First-principles data

Formula & Space group & System & Functional & Computed energy band gap [eV] & expt. \\
\hline
δ-Sb$_2$Te & - & -0.8% uniaxial strain parallel to [1-100] & rVV10 & 0.00 & - \\
orthorhombic Ca$_2$SSe$_2$Sn & No. 44 & (001) plane strained biaxially by +2.25% & DFT (PBEsol) & 1.25 & - \\
tetragonal Ca$_2$Ge$_2$RhRu & No. 115 & - & HSE06 hybrid DFT & 0.00 & - \\
hexagonal CsSbZn & No. 194 & - & HSE06 hybrid DFT & 1.08 & - \\
CsZn4P2As & P4/mmm & - & mTASK & 0.86 & - \\
tetragonal GaKS$_4$Si & No. 82 & - & r²SCAN+D3(BJ) & 3.58 & - \\
monoclinic ClHKNaO & No. 6 & - & DSH & 8.38 & - \\
monoclinic CdHgMg$_2$S$_3$Se & No. 6 & - & EV93 & 1.77 & - \\
monoclinic CdSSe$_2$Zn$_2$ & No. 8 & - & HISS+SOC & 2.53 & - \\
WMoAl2 & Cmmm & - & PBEsol+DMFT & 0.00 & - \\
rock-salt BaTe & No. 225 & - & DFT-LDA & 1.48 & - \\
trigonal CN$_2$O$_2$Y$_2$ & No. 164 & - & r²SCAN0 & 6.10 & - \\
In2Al3As3Sb2 & Imm2 & - & r²SCAN+SOC & 0.62 & - \\
tetragonal CoFeNi$_5$Pt & No. 123 & - & r2SCAN meta-GGA & 0.00 & - \\
Co3ZnAl2 & P4/mmm & - & HSE12 & 0.00 & - \\
Bi2Te3-type In$_2$Te$_3$ & - & +1.5% uniaxial strain parallel to [11-20] & HSE06+D3(BJ) & 0.00 & unstrained In2Te3 (F-43m): band gap = 1.04 eV (298 K, indirect) \\